{"compound": "bare Rh(111)", "system": "Cr atom (in C4CrO4; bonded to 4 C, and to 3 Rh of the surface) of reacted Cr(CO)6 (split into C4CrO4 (on Rh) and 2 × CO (on Rh)), coverage 1.01 per nm²", "method": "RPBE ΔSCF on r2SCAN+rVV10 geometries", "remark": "not checked against measurements; other products may be lower; less sure for a transition metal in a compound", "core-level Cr 2p3/2 binding-energy shift (relative to Cr bonded to 6 C in gaseous Cr(CO)6, after adding the adsorbate-free surface's work function) [eV]": -2.70}